DFT results

Within GGA-PBEsol, vacancy-mediated sulfur diffusion on the oxygen sublattice in tetragonal rutile SnO$_2$ (path: the lowest for long-range travel along one line, charge +2) (remark: a rival form or path lies close; not checked against measurements) is found to have a minimum eigenvalue of ΔP$_{ij}$ = P$_{ij}$(saddle) − ⟨P$_{ij}$(ground state)⟩, averaged over orientations, P being the elastic dipole tensor (positive for expansion) of -14.5 eV, a middle eigenvalue of ΔP = P$_{saddle}$ − ⟨P$_{ground}$ state⟩, with ⟨ ⟩ the average over orientations (positive for lattice expansion) of 4.1 eV and a highest principal value of the activation elastic dipole tensor (saddle point minus orientation-averaged ground state, positive for expansion) of 11.2 eV.